We ran r²SCAN on GeCSi<sub>2</sub>O<sub>8</sub> (space group C2, no. 5) and found that its hole effective mass (harmonic mean over directions) is 2.594 m_e.
We ran rVV10 on ordered MoSSe<sub>0.5</sub>Te<sub>0.5</sub> (space group P3m1, no. 156) ((0001) in-plane biaxial strain of -0.5%) and found that its hole effective mass (harmonic mean over directions) is 0.997 m_e, its strain energy is 0.674 meV per atom and its average in-plane normal stress (+ tensile, − compressive) is -1.034 GPa.
We ran r²SCAN on ordered W<sub>0.5</sub>Mo<sub>0.5</sub>O<sub>3</sub> (space group Cmm2, no. 35) (uniaxial strain ∥ [001]: +1.5%) (remark: doubtful) and found that its hole effective mass (harmonic mean over directions) is 1.597 m_e.
When Cs2PbGeI6 (space group P4/mmm) (at 1.5 GPa) is calculated with PBE, the hole effective mass (harmonic mean over directions) is 0.080 m_e.
We ran PBEsol on chalcopyrite zinc silicon arsenide ((100) in-plane biaxial strain of -3%) and found that its hole effective mass (harmonic mean over directions) is 0.153 m_e and its strain energy is 16.54 meV per atom.
We ran GLLB-SC on LiF (lithium fluoride) (remark: doubtful) and found that its hole effective mass (harmonic mean over directions) is 2.823 m_e.
We ran PBE on ordered In<sub>0.5</sub>Al<sub>0.5</sub>N (space group P3m1, no. 156) and found that its hole effective mass (harmonic mean over directions) is 0.490 m_e.
We ran PBE+D3(BJ) on WSSe (space group P-6m2, no. 187) and found that its hole effective mass (harmonic mean over directions) is 0.704 m_e.
We ran PBE on ordered AlP<sub>0.25</sub>As<sub>0.75</sub> (space group Amm2, no. 38) and found that its hole effective mass (harmonic mean over directions) is 0.253 m_e, its Hill-averaged shear modulus G<sub>H</sub> is 41.59 GPa, its E<sub>VRH</sub> is 104.4 GPa, its Hill-averaged Poisson ratio is 0.255 and its H<sub>V</sub> (empirical estimate) is 6.280 GPa.
We ran r²SCAN on Cs2KScI6 (space group Fm-3m) (remark: doubtful) and found that its hole effective mass (harmonic mean over directions) is 1.222 m_e.
When MgGaAlO4 (space group Imma) (+3% biaxial strain in the (001) plane) is calculated with PBEsol, the hole effective mass (harmonic mean over directions) is 1.512 m_e, the strain energy is 11.20 meV per atom and the average in-plane normal stress (+ tensile, − compressive) is 5.971 GPa.
We ran PBEsol on Si<sub>3</sub>C<sub>5</sub> (space group P-43m, no. 215) and found that its hole effective mass (harmonic mean over directions) is 0.474 m_e.
We ran LDA on NaLaZr<sub>2</sub>O<sub>6</sub> (sodium lanthanum zirconium oxide) (space group Pmma, no. 51) (ordered Pmma structure with 67% unlike-atom pairs) and found that its hole effective mass (harmonic mean over directions) is 1.800 m_e.
We ran PBE on Ca<sub>3</sub>ZnF<sub>8</sub> (calcium zinc fluoride) (space group Cmmm, no. 65) ((100) in-plane biaxial strain of -2.4%) (remark: doubtful) and found that its hole effective mass (harmonic mean over directions) is 3.953 m_e.
When CaPbHf<sub>2</sub>O<sub>6</sub> (calcium lead hafnium oxide) (space group Pmm2, no. 25) is calculated with LAK (remark: doubtful), the hole effective mass (harmonic mean over directions) is 2.199 m_e.
When K4AgAuSbP (space group Cm) is calculated with PBEsol, the hole effective mass (harmonic mean over directions) is 1.394 m_e.